With mBEEF, we obtain for the (11-20) surface of MgCdTe2 [R3m] (9.2 Å film) an E<sub>vac</sub> − E<sub>CBM</sub> of 3.6 eV.
Calculations on U<sub>2</sub>W [I4/mmm, tetragonal] with HSE12s yield a calculated band-gap energy of 0.0 eV.
With DFT-HSE06, we obtain for CuBSSe [I2<sub>1</sub>2<sub>1</sub>2<sub>1</sub>, orthorhombic] a calculated largest eigenvalue gap in the neighborhood of the Fermi level of 2.585 eV and a calculated highest occupied to lowest unoccupied eigenvalue gap of 2.585 eV.
With LDA+U, we obtain for Ru substituting for Cu in CuPN2 [I-42d] (25% Ru) (remark: doubtful: the moment doesn't fit the electron count, so bands are partly filled on this k-mesh) a cell spin magnetic moment of 0.656 μB and a maximum local spin moment of 0.366 μB.
With DFT-PBEsol, we obtain for the (100) surface of ZrFe4Si2 [P42/mnm] (3.4 Å film) a surface energy per unit area of 2.8 J/m2.
With DFT-r2SCAN, we obtain for a SrLaPt<sub>2</sub>P<sub>2</sub>(11-20) slab [P-3m1, trigonal] (4.1-Å-thick slab) a mean nearest-neighbor separation of 2.523 angstrom, a separation of the film's two opposite outermost atomic planes of 2.536 angstrom and a closest atom–atom distance of 2.301 angstrom.
With DFT-r2SCAN, we obtain for Cs<sub>2</sub>Na<sub>4</sub>CuAgO<sub>4</sub> [Cmmm, orthorhombic] a 50th-percentile optical transition energy of 6.077 eV and an energy of mixing ΔE<sub>mix</sub> (reference states: CsNa<sub>2</sub>CuO<sub>2</sub> and CsNa<sub>2</sub>AgO<sub>2</sub>, both in space group I4/mmm) of 3.235 meV/atom.
With mBEEF, we obtain for ZrSe [Cmcm] an E<sub>f</sub> of -1.3 eV/atom.
With DFT-HSE06, we obtain for Hf2Ta2AlC3 [P63/mmc] a N(E) within ~0.4 eV of E<sub>F</sub> of 0.213 states/eV per atom.
Calculations on the Br<sub>S</sub> defect (site 2 of 3) in Cu<sub>3</sub>AsS<sub>4</sub> [Pmn2<sub>1</sub>, orthorhombic] (1 out of 16) with r²SCAN+rVV10 yield an energy of substitution of 0.2 eV.
With DFT-PBEsol, we obtain for ScAgSnS<sub>4</sub> [Imma, orthorhombic] an E<sub>f</sub> of -0.9 eV/atom.
With DFT-PBEsol, we obtain for a (10-10)-oriented slab of AgTl<sub>2</sub>VCl<sub>6</sub> (with a thickness of about 12 Å, orientation given in the ordered crystal's own axes) a lattice parameter a of 6.463 angstrom, a b-axis lattice constant of 6.876 angstrom, a mean nearest-neighbor separation of 2.533 angstrom and a vertical distance between the top and bottom atoms of 9.782 angstrom.